At the BEEF-vdW level, Br at the Te position (site 1 of 2) in La8PtAs3Te4 (R-3m) (1 in 8) (remark: doubtful: it includes the strain energy of another functional's geometry) shows a substitution energy of 0.1 eV. According to HSE06, Br at the I position (site 2 of 2) in GaI2 (C2) (1 in 16) has a substitution energy of -0.4 eV.